DFT results

cubic HfC [#225], F bound to the Hf vacancy, F at Hf vacancy, 5 Hf and 1 C neighbours, host C displaced off lattice sites, vacancy formation included, F2 gas and elemental Hf references by PBEsol on rescaled r²SCAN geometries (remark: not checked against measurements) -> E_sol (no ZPE) 4.07 eV, zero-point-corrected dissolution energy (zero-point term from r²SCAN) 4.08 eV
CHCHCHCHCC on Rh(100) by optB88-vdW//rev-vdW-DF2 (remark: the same calculation in rev-vdW-DF2 missed its lab check) -> ΔEf [CH4(g)/H2(g) reference] 5.34 eV
amorphous In2O3, O atom (bonded to 4 In; 2.62 Å from the defect) at interstitial H (charge +1; as a hydroxyl; nearest metals In at 2.6 Å, In at 2.6 Å, In at 2.6 Å, In at 2.7 Å and In at 2.8 Å) by r2SCAN (remark: not checked against measurements; a learned potential made the glass; without the cell's charged background, about 0.2 eV higher per unit of positive charge; with the core hole its sign may differ) -> initial-state O 1s core-level shift (CLS) from the mean O binding energy in the defect-free film 0.39 eV, defect-induced initial-state shift in the O 1s binding energy of the same atom 0.06 eV
GaN, complex formed by a substitutional sulfur impurity at the nitrogen site and a native nitrogen interstitial (S_N–N_i), most stable geometry for each charge state by DD-r²SCAN (remark: the pair may not be bound; not checked against measurements) -> trace of the relaxation volume tensor for q = +1, EF at the VBM 20.6 Å^3, relaxation volume of the defect with charge +1, electron chemical potential at the CBM 26.6 Å^3, dE_f/dε_∥ ((001) biaxial strain, tension positive, charge state +1, EF = E_VBM) -440 meV/%, rate of change of the formation energy with uniaxial-stress tensile strain along [100], q = +1, Fermi energy at the valence band edge, lowest value over orientations -221 meV/%, max. dE_f/dε over orientations (uniaxial stress ∥ [100], tensile ε > 0, q = +1, EF = E_VBM) -67 meV/%
perovskite-type GdScO3, (111)-oriented film under +2% biaxial strain, space group P21/c by r²SCAN+rVV10 (remark: not checked against measurements) -> E(strained) − E(stress-free) 32.1 meV per formula unit, mean in-plane stress (positive for tension) 3.3 GPa
gas-phase oxidative addition of Cl2 to PtCl2(CO)2 to form PtCl4(CO)2 by PBE0-D3(BJ)//ωB97X-D3(BJ) (remark: the same calculation in ωB97M-V missed its lab check on activation energies; spin-contaminated) -> ΔH‡ (298 K, singlet path, vs. separated reactants) 198.1 kJ/mol
alpha-quartz SiO2, complex formed by a substitutional carbon impurity at the silicon site and an oxygen-site vacancy (C_Si–V_O), overall spin moment 0 μB when the defect charge is 0, 1 μB when it is -1, metastable arrangement when it is 0 by HISS (remark: it has rearranged away from the named sites; such values missed their lab check) -> E_rel (q = 0, from the q = -1 geometry) 1.66 eV, Huang-Rhys parameter for charge state 0, from the relaxed geometry of charge state -1 43, effective phonon frequency ħΩ for charge state 0 in the 0/-1 configuration coordinate diagram 33 meV, E_rel (q = -1, from the q = 0 geometry) 1.75 eV, Huang-Rhys parameter for charge state -1, from the relaxed geometry of charge state 0 39, effective phonon frequency ħΩ for charge state -1 in the 0/-1 configuration coordinate diagram 39 meV
TaN [Fm-3m], free-standing 0.44 nm thick (100) film, 2 atomic layers by r2SCAN (remark: this method missed its lab check on elements' work functions) -> Φ 3.27 eV